DFT results

formula  symmetry  case  functional  remark  result
NiCoAsO₆  P3̄1c  -  r2SCAN  -  As–O nearest-neighbor distance 1.83 Å; Co–O nearest-neighbor distance 1.84 Å; Ni–O nearest-neighbor distance 2.02 Å
zinc-blende GaAs  F4̄3m  Se–Te defect pair (Se(As)–Te(As))  HSE06  -  magnetic moment (q = +2) 0 μB
wurtzite AlN  -  Ca–vacancy defect pair (Ca(Al)–V(Al))  HSE06  Ca_Al–v_Al(+1) can rearrange into a lower defect; the host may rearrange around Ca_Al–v_Al(+1); Ca_Al–v_Al can rearrange into a lower defect; v_Al can rearrange into a lower defect  binding energy (energy cost of separating the pair) for Ca(Al)⁰ + V(Al)⁺¹ → (Ca(Al)–V(Al))⁺¹ 1.84 eV
GdDyO₃  Ia3̄  randomly mixed alloy  r2SCAN  -  average volume per atom 15.3 Å^3/atom
lanthanum nickel silicide (La₃NiSi₃)  Imm2  (001)-oriented surface, terminated by La over Si and Si  r2SCAN  -  E_vac − EF 2.21 eV
NiSe  P-3m1  -  r²SCAN+rVV10  -  layer thickness z_max − z_min from atomic coordinates 3.23 Å; lattice strain on going from bulk to free-standing monolayer -1.2 %; interlayer spacing in the crystal 6.15 Å; closest interlayer contact distance 3.69 Å
cubic antiperovskite Ca₃BiN  -  La on the Ca site (La(Ca))  r²SCAN with HSE06 band edges  -  (+1/0) CTL above the VBM 1.04 eV; donor ionization energy (+1/0) 0.01 eV
fluorite-type CaF₂  -  In hopping between interstitial positions, 3+ charge state  r2SCAN  r2SCAN's barrier changed by -0.52 eV from the smaller supercell to the larger, so it may not be converged in the cell's size; In r2SCAN a form with the displaced host atom further from the guest, or the host further rearranged, lies up to 0.4 eV below the lowest compact form; The lowest form's or the saddle's largest moves, in the smaller cell and then in HSE06, add up to over 0.8 Å, so HSE06's value is less sure  migration energy (Em) for three-dimensional transport 2.23 eV